DFT results

Formula; Case; Method; Remark; Energy of the final state relative to the neutral dangling bond alone, H2 in the gas and an electron at the conduction edge of Si [eV]
a Si dangling bond (backed by three Si) near the interface of HfO2 on Si(001); 0.6 Å into the Si from interface 1, the upper (001) face of Si against HfO2, total charge -1, reaction: Si-H + H in a bond of the channel → bare Si + H2; HSE; "one path at one site in one model; the products have a lower arrangement; this method missed its lab check"; 0.27